First-principles data

HSE gives the C_i-S_Si associate in Si (charge +1, spin 1/2, about Cs symmetry, nucleus: S with 1 C at 1.74 Å and 2 Si at 2.26 Å, part of the defect, 1.74 Å from the atom with the most spin) (remark: the isotropic part lacks core polarization) an isotropic ³³S hyperfine coupling a of -8.02 MHz and an axial ³³S hyperfine coupling b (A∥ = a + 2b) of -1.08 MHz.